Simulation summary

Q: What does r2SCAN give for Na2Li2Sr2CaSi2N6(11-1) (space group Cm) (remark: may be polar)?
A: The surface formation energy is 0.82 J/m².

Task: estimate the r2SCAN result for Ca2Gd3Bi3TeO13 (space group C2/m).
Answer: B_0 45 GPa

Task: estimate the r2SCAN+rVV10 result for In2Ga3AlAs6(1-10) (space group P1).
Answer: surface formation energy 0.72 J/m²

Q: What does r2SCAN give for Y2HfMo2Ge4 (space group P21/c)?
A: The D_calc is 8.38 g/cm³, the formation energy with respect to competing phases is 2 meV per atom, the cohesive energy per atom is 5.28 eV/atom and the DOS at the Fermi level is 0.22 per eV per atom.

Q: What does r2SCAN give for Ba4SiTe2(211) (space group I-42d)?
A: The surface formation energy is 0.48 J/m².

Q: What does r2SCAN give for Lu5Se6S2 (space group P4332)?
A: The D_calc is 6.67 g/cm³, the formation energy with respect to competing phases is 88 meV per atom, the cohesive energy per atom is 5.27 eV/atom and the DOS at the Fermi level is 0.43 per eV per atom.

Q: What does HSE06 give for Ca15Hf2Ti13Tc2O48 (space group P1)?
A: The calculated band gap is 2.12 eV.

Q: What does r2SCAN give for Mg2Pt3O8 (space group P4_332)?
A: The shear elastic modulus is 41 GPa and the tensile modulus is 111 GPa.

Task: estimate the PBEsol result for V3Ni2Si (space group Fd-3m).
Answer: D_calc 6.82 g/cm³, formation energy with respect to competing phases 108 meV per atom and DOS at the Fermi level 1.29 per eV per atom

Q: What does r2SCAN give for Ti4Ni3Pd9 (space group Amm2)?
A: The average volume per atom is 14.0 Å³ per atom.

Q: What does G0W0@r2SCAN give for LiNH2 (space group P-42_1m)?
A: The calculated lowest direct G₀W₀ quasiparticle gap including SOC is 6.57 eV and the calculated offset of the smallest direct gap above the band gap in G0W0 with SOC is 0.00 eV.

Q: What does r2SCANh give for Cu15B16HSe31S (space group P1)?
A: The D_calc is 5.60 g/cm³ and the formation energy with respect to competing phases is 17 meV per atom.